First-principles data

Crystal; Symmetry; Functional; Energy of mixing ΔE_mix (reference states: MgGeSe3 and MgSiSe3, both in space group R-3) [meV/atom]
Mg2SiGeSe6; R3; LDA; 0.855